Compound; Symmetry; System; Theory; Remark; Heat of formation [eV atom⁻¹]; experiment
Hf2TiNbN4; No. 74; Imma order with 62% unlike pairs; PET-MAD-S 1.6 (machine-learned potential); -; -1.73; -
HfSi2C3; No. 156; -; DFT-PBEsol; -; -0.09; -
Zr5Bi3As; P63/mcm; -; MACE-MPA-0 (machine-learned potential); -; -0.59; -
NbSn4S8Se2; No. 156; -; WC; doubtful: it includes the strain energy of another functional's geometry; -0.51; -
TaZrSe4; No. 10; -; DFT-PBEsol; doubtful: it includes the strain energy of another functional's geometry; -1.06; -
In2GaS3; No. 71; -; LAK; doubtful: it includes the strain energy of another functional's geometry; -0.53; -
HfTiSi4; Amm2; -; DFT-PBEsol; doubtful: it includes the strain energy of another functional's geometry; -0.67; -
AlFe3O6; R3; -; DFT-PBEsol; -; -1.75; -
Pb2HfTaO6; No. 123; -; DFT-r2SCAN; doubtful: it includes the strain energy of another functional's geometry; -2.53; -
Cs2TiPCl; No. 187; -; revTPSS; doubtful: it includes the strain energy of another functional's geometry; -0.77; -
Y2TiAlO6; No. 225; -; DFT-PBE; -; -3.03; -
MnHg2O3; Pmmn; -; PBE+U; -; -1.02; -
KH2OCl; No. 63; -; DFT-PBE; doubtful: it includes the strain energy of another functional's geometry; -1.40; -
PtNiGeSi; No. 6; -; DFT-r2SCAN; doubtful: it includes the strain energy of another functional's geometry; -0.47; -
ReSTe; No. 187; -; r2SCAN+rVV10; doubtful: it includes the strain energy of another functional's geometry; -0.04; -
CdBr2; -; sheet; PET-MAD-S 1.6 (machine-learned potential); -; -1.16; -
Sc2PtNi2Si2; No. 55; -; DFT-PBE; -; -0.89; -
TiHf; R-3m; -; DFT-r2SCAN; doubtful: it includes the strain energy of another functional's geometry; 0.15; -
In8WSSe6; P3m1; -; DFT (LDA); doubtful: it includes the strain energy of another functional's geometry; -0.17; -
In2AlAs3; No. 119; -; DFT-r2SCAN; doubtful: it includes the strain energy of another functional's geometry; -0.46; -
Ti3Si; No. 86; -; r2SCAN+SOC; doubtful: it includes the strain energy of another functional's geometry; -0.53; -
AuAgSn2; No. 164; -; DFT-PBE; -; -0.10; -
GeBiSbS4; No. 119; -; DFT-PBEsol; -; -0.22; -
HfSiO4; No. 187; -; DFT-r2SCAN; -; -3.30; HfSiO4 (hafnon (zircon structure), I41/amd): formation enthalpy = -2050.6 kJ/mol (298 K, drop solution calorimetry)